Calculated properties

crystal, case, method, Bader charge on a single Al atom at 2.7 Å from the defect centre [e], Bader charge on a single Al atom at 3.3 Å from the defect centre [e], Bader charge on a single O atom at 3.3 Å from the defect centre [e], average Bader charge of 2 Al atoms 3.6 Å from the defect center [e], average Bader charge of 3 O atoms 3.7 Å from the defect center [e], Bader charge on a single O atom at 3.8 Å from the defect centre [e]
corundum (Al2O3), "pair made of a carbon-for-aluminum substitution and a fluorine-for-oxygen substitution, net charge 0 e", r2SCAN, 2.52, 2.52, -1.67, 2.50, -1.67, -1.67